crystal & method & remark & static dielectric constant \\
\hline
Zn$_{0.53}$Ga$_{0.18}$In$_{0.18}$Sn$_{0.11}$O$_{1.29}$ glass & r²SCAN & a learned potential made the glass & 13.9 \\